Computed values

PBEsol run on ZrAgAl in P-62m, on the lattice of ZrPtAl finished: density of states within about 0.2 eV of the Fermi level = 0.683 states/eV per atom, elastic constant C11 = 203.9 GPa, elastic constant C12 = 73.08 GPa, elastic constant C13 = 180.9 GPa, elastic constant C33 = 94.22 GPa, elastic constant C44 = 95.16 GPa
r2SCAN run on TiCoGe in P-62m, +1.6% uniaxial strain along [0001] finished: density of states within about 0.2 eV of the Fermi level = 0.625 states/eV per atom, spin polarisation near the Fermi level = 15.69 %, largest spin moment on one atom = 0.525 μB
LAK run on Lu2NiIrAl4 in Amm2 finished: density of states within about 0.2 eV of the Fermi level = 0.458 states/eV per atom
HSE06 run on Y3Ru2Zn4 in C2/m, +3% biaxial strain in the (001) plane, other dimensions held finished: density of states within about 0.2 eV of the Fermi level = 0.491 states/eV per atom, energy relative to the unstrained cell = 19.27 meV/atom, mean in-plane stress, positive in tension = 4.832 GPa
r2SCAN+rVV10 run on Mg4IrPtAl2 in P-6m2, -2% biaxial strain in the (0001) plane (remark: doubtful) finished: density of states within about 0.2 eV of the Fermi level = 0.347 states/eV per atom
WC run on IrPd2 in I4/mmm, at 12 GPa finished: density of states within about 0.2 eV of the Fermi level = 1.686 states/eV per atom, mean Fermi velocity = 3.373 10⁵ m/s
r2SCAN+SOC run on MgTi3Ru4 in R-3m, -1% biaxial strain in the (0001) plane finished: density of states within about 0.2 eV of the Fermi level = 0.657 states/eV per atom, energy relative to the unstrained cell = 2.764 meV/atom, mean in-plane stress, positive in tension = -3.078 GPa
PBEsol run on Cu3Ag2Sn in Amm2 finished: density of states within about 0.2 eV of the Fermi level = 0.298 states/eV per atom
rVV10 run on Sn2ReS3Se3 in Cm finished: density of states within about 0.2 eV of the Fermi level = 0.404 states/eV per atom
r2SCAN run on Hf2W2N3 in Imm2 finished: density of states within about 0.2 eV of the Fermi level = 0.488 states/eV per atom
TASK run on vanadium(IV) sulfide in R3m, on the lattice of TaS2 finished: density of states within about 0.2 eV of the Fermi level = 0.226 states/eV per atom, spin polarisation near the Fermi level = 97.04 %, largest spin moment on one atom = 1.365 μB
HSE06 run on SnPbAs2 in R3m, +1.2% shear strain between [11-20] and [1-100] finished: density of states within about 0.2 eV of the Fermi level = 0.383 states/eV per atom, mean Fermi velocity = 8.375 10⁵ m/s
PBEsol run on CeAuGe in P63mc, -1.6% biaxial strain in the (11-20) plane (remark: doubtful: the average over energy may be far from the value at the Fermi level itself, and can even change the other way) finished: density of states within about 0.2 eV of the Fermi level = 2.644 states/eV per atom
PBEsol run on Mg3ScTe4 in Cmmm, on the lattice of Mg3YTe4 finished: density of states within about 0.2 eV of the Fermi level = 0.569 states/eV per atom
TM run on IrPt3Cu2Al3 in Pmm2 finished: density of states within about 0.2 eV of the Fermi level = 0.446 states/eV per atom
r2SCAN run on Sc2Zr3Co2 in C2/m, at 4.5 GPa finished: density of states within about 0.2 eV of the Fermi level = 1.039 states/eV per atom
PBEsol run on Nb2Au3 in I4/mmm finished: density of states within about 0.2 eV of the Fermi level = 0.677 states/eV per atom
PBEsol run on Ag2CuAl4 in R3m (remark: doubtful) finished: density of states within about 0.2 eV of the Fermi level = 0.284 states/eV per atom
HSE03 run on Ir7Sn in Fm-3m finished: density of states within about 0.2 eV of the Fermi level = 0.562 states/eV per atom
PBEsol run on Ta7Ni in I4/mmm, at 3 GPa finished: density of states within about 0.2 eV of the Fermi level = 0.723 states/eV per atom
r2SCAN run on MnNi5Fe2 in I4/mmm, -1% biaxial strain in the (001) plane finished: density of states within about 0.2 eV of the Fermi level = 0.492 states/eV per atom, spin polarisation near the Fermi level = -48.12 %, largest spin moment on one atom = 3.526 μB
PBEsol run on IrCuAl6 in P-6m2 finished: density of states within about 0.2 eV of the Fermi level = 0.332 states/eV per atom
PBEsol run on AlAgF6 in R-3, on the lattice of RhAgF6 (remark: doubtful: a missing or small moment may come from starting with too little spin, or none) finished: density of states within about 0.2 eV of the Fermi level = 1.211 states/eV per atom
rVV10 run on Ir3Ge in Pm-3m finished: density of states within about 0.2 eV of the Fermi level = 1.138 states/eV per atom, mean Fermi velocity = 2.545 10⁵ m/s, shear modulus (Hill average) = 103.8 GPa, Young's modulus (Hill average) = 273.3 GPa, elastic constant C11 = 340.4 GPa, elastic constant C12 = 203.0 GPa
mBEEF run on YPd2Sb in Fm-3m finished: density of states within about 0.2 eV of the Fermi level = 0.281 states/eV per atom, mean Fermi velocity = 6.036 10⁵ m/s
AM05 run on Ba2CuPd3Zn4 in C222, +2% uniaxial strain along [100] finished: density of states within about 0.2 eV of the Fermi level = 0.436 states/eV per atom
r2SCAN run on Sr2MgGa3 in Cm finished: density of states within about 0.2 eV of the Fermi level = 0.371 states/eV per atom
MGGAC run on Ag9Li in Pmmm (remark: doubtful: the k-mesh, or the interpolation on it, may be too coarse) finished: density of states within about 0.2 eV of the Fermi level = 0.267 states/eV per atom
LDA run on NiFe3 in R-3m finished: density of states within about 0.2 eV of the Fermi level = 1.100 states/eV per atom, mean Fermi velocity = 2.832 10⁵ m/s, spin polarisation near the Fermi level = -37.80 %, largest spin moment on one atom = 2.408 μB
rev-vdW-DF2 run on CuBi in Pmma, +2% biaxial strain in the (001) plane (remark: doubtful) finished: density of states within about 0.2 eV of the Fermi level = 0.375 states/eV per atom
HSE12s run on MgLa3N in Pmmm, -2% biaxial strain in the (010) plane finished: density of states within about 0.2 eV of the Fermi level = 0.883 states/eV per atom, energy relative to the unstrained cell = 5.314 meV/atom, mean in-plane stress, positive in tension = -1.460 GPa
WC run on MnAu6Zn in C2/m finished: density of states within about 0.2 eV of the Fermi level = 0.372 states/eV per atom, spin polarisation near the Fermi level = -24.54 %, largest spin moment on one atom = 3.876 μB